Simulation summary

[PBEsol] MnPdP [P4/nmm, #129], (1 0 0)-oriented surface, 7.3 Å film (remark: doubtful): mean density of states in a window of roughly ±0.2 eV centred on EF = 0.663 states/eV per atom
[mBEEF] ZrTaC2 [Pmmn], (010) surface, 6.8 Å film: mean density of states in a window of roughly ±0.2 eV centred on EF = 0.282 states/eV per atom
[LDA (VWN)] Co3Ni8 [C2/m], (100) surface, 7.5 Å film: mean density of states in a window of roughly ±0.2 eV centred on EF = 1.380 states/eV per atom, spin polarisation in the vicinity of the Fermi level = -74.64 %, maximum local spin moment = 1.818 μ_B
[r2SCAN] Sc3Hf2ZrN6 [C2/m, #12], (0 1 0)-oriented surface, 9.5 Å film: mean density of states in a window of roughly ±0.2 eV centred on EF = 0.474 states/eV per atom
[PBEsol] LaFe2C2 [Fddd, #70]: mean density of states in a window of roughly ±0.2 eV centred on EF = 0.558 states/eV per atom
[PBEsol] Ti3IrCo2 [P4/mmm, #123], (1 0 1)-oriented surface, 8.4 Å film: mean density of states in a window of roughly ±0.2 eV centred on EF = 0.958 states/eV per atom, spin polarisation in the vicinity of the Fermi level = 19.92 %, maximum local spin moment = 1.008 μ_B
[HSE06] Fe2Pd8Sb [C2/m, #12], (1 0 0)-oriented surface, 6.7 Å film: mean density of states in a window of roughly ±0.2 eV centred on EF = 0.337 states/eV per atom, maximum local spin moment = 3.628 μ_B
[LDA] Zr8N2O [C2/m, #12], (0 1 0)-oriented surface, 3.8 Å film: mean density of states in a window of roughly ±0.2 eV centred on EF = 1.151 states/eV per atom
[mBEEF] Co3Ni [Pmmn, #59], (1 0 0)-oriented surface, 7.9 Å film: mean density of states in a window of roughly ±0.2 eV centred on EF = 0.711 states/eV per atom, spin polarisation in the vicinity of the Fermi level = -64.15 %, maximum local spin moment = 1.868 μ_B
[r2SCAN] Sc2O, (101)-oriented slab, about 12 Å thick, with La for the outermost Sc: mean density of states in a window of roughly ±0.2 eV centred on EF = 0.776 states/eV per atom
[r2SCAN] V4WRu, (110)-oriented slab, about 8 Å thick: mean density of states in a window of roughly ±0.2 eV centred on EF = 0.940 states/eV per atom
[PBEsol] MgScGa, (110)-oriented slab, about 9 Å thick, with La for the outermost Sc: mean density of states in a window of roughly ±0.2 eV centred on EF = 0.332 states/eV per atom
[r2SCAN] Ag8Cu [C2/m, #12]: mean density of states in a window of roughly ±0.2 eV centred on EF = 0.257 states/eV per atom
[rMS-RPBEl] PtVMoSe6 [Cm, #8]: mean density of states in a window of roughly ±0.2 eV centred on EF = 0.299 states/eV per atom
[r2SCAN+rVV10] MoNiAs [P-62m, #189]: mean density of states in a window of roughly ±0.2 eV centred on EF = 0.777 states/eV per atom
[r2SCAN] Nb3Al2 [P4/mbm, #127], (1 0 0)-oriented surface, 13.9 Å film: mean density of states in a window of roughly ±0.2 eV centred on EF = 0.628 states/eV per atom
[HISS] Pd2NiAu [R-3m], (10-10) surface, 5.6 Å film: mean density of states in a window of roughly ±0.2 eV centred on EF = 0.254 states/eV per atom, spin polarisation in the vicinity of the Fermi level = -22.49 %, maximum local spin moment = 1.536 μ_B
[PBEsol] Hf2PdNi3Al2 [P3m1, #156], (11-20)-oriented surface, 8.2 Å film: mean density of states in a window of roughly ±0.2 eV centred on EF = 0.671 states/eV per atom
[r2SCAN+rVV10] hexagonal PdTe, (11-20)-oriented surface, 12.5 Å film: mean density of states in a window of roughly ±0.2 eV centred on EF = 0.459 states/eV per atom
[LDA] V5GaAl2, (100)-oriented slab, about 9 Å thick ({110} on the underlying tetragonal axes), with Mg for the outermost Al: mean density of states in a window of roughly ±0.2 eV centred on EF = 0.928 states/eV per atom
[PBEsol] Ni3AgSn2Bi [Cm], (010) surface, 8.3 Å film: mean density of states in a window of roughly ±0.2 eV centred on EF = 0.630 states/eV per atom
[LDA] 3R-CaGe2 [R-3m], (11-20) surface, 9.9 Å film: mean density of states in a window of roughly ±0.2 eV centred on EF = 0.544 states/eV per atom
[PBEsol] Sc2Te, (100)-oriented slab, about 8 Å thick, with In for the outermost Sc: mean density of states in a window of roughly ±0.2 eV centred on EF = 0.962 states/eV per atom
[HSEsol+SOC] Ni3Cu2Ga [Cmmm, #65], (1 0 0)-oriented surface, 5.5 Å film (remark: doubtful): mean density of states in a window of roughly ±0.2 eV centred on EF = 0.366 states/eV per atom
[r2SCAN] WNiAl [Cmmm, #65]: mean density of states in a window of roughly ±0.2 eV centred on EF = 0.589 states/eV per atom
[LDA+SOC] WFeIr2 [I4/mmm, #139]: mean density of states in a window of roughly ±0.2 eV centred on EF = 0.893 states/eV per atom, maximum local spin moment = 1.718 μ_B, maximum magnitude of the site-projected orbital moment = 0.124 μ_B
[AM05] La3Pt2CuIn3 [P-62m, #189], (10-10)-oriented surface, 6.7 Å film (remark: doubtful): mean density of states in a window of roughly ±0.2 eV centred on EF = 0.633 states/eV per atom
[r2SCAN] FeGe2, (100)-oriented slab, about 9 Å thick, with Pb for the outermost Ge: mean density of states in a window of roughly ±0.2 eV centred on EF = 0.487 states/eV per atom, spin polarisation in the vicinity of the Fermi level = -17.90 %, maximum local spin moment = 2.397 μ_B
[PBEsol] MoPt [Pmma, #51], (1 1 0)-oriented surface, 7.0 Å film: mean density of states in a window of roughly ±0.2 eV centred on EF = 1.088 states/eV per atom
[HSE12s] SrIr2SnSb [P4/nmm, #129]: mean density of states in a window of roughly ±0.2 eV centred on EF = 0.452 states/eV per atom
[rev-vdW-DF2] PtTe2 [P6_3mc, #186], freestanding sheet, 4 layers: mean density of states in a window of roughly ±0.2 eV centred on EF = 0.317 states/eV per atom
[r2SCAN] orthorhombic LaTiO3 [Pnma], (100) surface, 11.2 Å film: mean density of states in a window of roughly ±0.2 eV centred on EF = 0.425 states/eV per atom